Simulation summary

harmonic transition-state theory on rev-vdW-DF2 gives the reaction cyclo[C(C(CH)(CH2))CCHC(CH2)CHCH]* + O* → cyclo[C(C(C)(CH2))CCHC(CH2)CHCH]* + OH* on Ru(10-15) (remark: this method missed its lab check on barriers) a log10 of the site-normalized forward rate constant in s⁻¹ at unit coverages, 200 °C of -2.3, a log10 of the site-normalized forward rate constant in s⁻¹ at unit coverages, 300 °C of 0.4, a log10 of the site-normalized forward rate constant in s⁻¹ at unit coverages, 400 °C of 2.3 and a log10 of the reverse rate constant in s⁻¹ at 300 °C, per site at unit coverages of 1.4.

harmonic transition-state theory on RPBE//rev-vdW-DF2 predicts that the reaction MoO(acac)2* → MoO(acac)* + acac* on Mo(321) (acac: acetylacetonate) has a log10 k$_f$(200 °C) in s⁻¹ of 6.0, a log10 k$_f$(300 °C) in s⁻¹ of 7.2, a log10 k$_f$(400 °C) in s⁻¹ of 8.1 and a log10 of the reverse rate constant in s⁻¹ at 300 °C, per site at unit coverages of -7.7.